First-principles data

According to PBEsol, Ni₂KIO₆ [R3] (remark: not the ground state) has a lowest optical phonon frequency at Γ (imaginary shown as negative) of 32.65 cm^-1.
At the PET-OMat-S (machine-learned potential) level, Al₅AgCo [R3m] shows a Voigt–Reuss–Hill shear modulus of 39.30 GPa, an E_Hill of 103.7 GPa, a single-crystal elastic constant C11 of 137.1 GPa, a single-crystal elastic constant C12 of 67.58 GPa, a single-crystal elastic constant C13 of 71.16 GPa and a single-crystal elastic constant C33 of 175.2 GPa.
According to HSE06, CdHgSeTe [P-4m2] (constrained to the HgZnSeTe lattice) has a calculated bandgap energy of 0.76 eV.
At the r2SCAN level, Ga₅N₄As [R3m] shows a calculated bandgap energy of 0.00 eV.
At the AM05 level, MoRbBr₆ [R-3m] shows a magnetic moment of 0.12 μ_B/atom.
According to PET-OMAD-S+D3(BJ) (machine-learned potential), As₂S₇ [P-1] has a bulk modulus B of 25 GPa.
At the r2SCAN level, Ti6Sn2As [P-62m] shows a cell volume per atom of 17.9 A^3/atom.
At the HSE06 level, Pd3Ni2 [C2/c] (spins ferromagnetic) shows a magnetic moment of 0.58 μ_B/atom.
According to M08-SO, C₁₄H₂₄N₂NiO₁₅P₄ [C2/c] (external pressure of 0.5 GPa) has a largest single-site spin moment (m_max) of 1.734 μ_B.
At the revTPSS level, BiCo₃O₈ [R-3m] (external pressure of 20 GPa) shows a magnetic moment of 0.17 μ_B/atom.
At the RPA@PBEsol level, D03 Fe₃Ge (moments aligned ferromagnetically) (remark: doubtful: it includes the strain energy of another functional's geometry) shows a ΔHf of -0.08 eV per atom.
According to PBEsol, MnCdSe₂ [Cm] ((001) biaxial strain, ε = +1.6%) has a cell volume per atom of 26.2 A^3/atom.
According to HSE06, Mo₅AlTiTa [I4mm] has a cell volume per atom of 15.7 A^3/atom.
At the HSE06 level, Hg₂Cd₂STe₃ [P3m1] ((0001) biaxial strain, ε = -1%) shows a calculated bandgap energy of 0.19 eV.
According to PBEsol, Mo4CoGaS8 [F-43m] has an electronic density of states near the Fermi level (within about 0.4 eV) of 0.497 states/eV per atom, a spin polarization near EF of -19.04 % and a largest single-site spin moment (m_max) of 0.648 μ_B.
At the LDA level, B2 AlRe shows a cell volume per atom of 13.7 A^3/atom.
According to r2SCAN, anti-CdI2-type Ti₂O (under uniaxial strain of -3% in the [1-100] direction) has a lattice parameter a of 2.897 Å, a c-axis lattice parameter of 4.856 Å, a density of 5.159 g/cm^3, a mean nearest-neighbour distance of 2.117 Å, a minimum first-shell distance around O of 2.117 Å and a maximum distance from O to its first-shell neighbors of 2.153 Å. Measurements on unstrained Ti2O (anti-CdI2 type, P-3m1) find a = 2.96 Å (298 K). Measurements on unstrained Ti2O (hexagonal, P-3m1) find a density of 5 g/cm³ (X-ray density).
At the r2SCAN level, Cd2Zn2SeTe3 [Pmm2] shows a CBM effective mass of 0.10 m₀.
At the PET-OMat-S (machine-learned potential) level, AlGaIn₆N₈ [P3m1] ((0001) biaxial strain, ε = +2.4%) shows a strain energy per atom of 13.54 meV atom⁻¹ and an average in-plane normal stress (+ tensile, − compressive) of 5.902 GPa.
At the PET-OMAD-S (machine-learned potential) level, BaMgAg2Al [F222] (F222 order) shows a ΔHf of -0.20 eV per atom.
According to HSE06, PbSnIn₂Au₈Sb₄ [Cmmm] has a cell volume per atom of 23.4 A^3/atom.
At the mTASK level, NaLuTe2 [P3m1] (P3m1 order with 25% unlike pairs) shows an electronic density of states near the Fermi level (within about 0.4 eV) of 0.354 states/eV per atom.
At the r2SCAN level, Ta5W2 [R-3m] shows a lattice parameter a of 4.631 Å, a c-axis lattice parameter of 19.60 Å, a density of 17.41 g/cm^3 and a mean nearest-neighbour distance of 2.745 Å.
According to PBEsol, CoAg2Ni6Cu6 [Fmm2] has a magnetic moment of 0.29 μ_B/atom.